Simulation summary

We ran r2SCAN on Ag4Al7 (space group C2/m) and found that its theoretical density is 5.74 g/cm³, its E_compound − E_competing phases is 17 meV atom⁻¹, its cohesion energy is 3.34 eV atom⁻¹ and its DOS at E_F is 0.30 per eV per atom.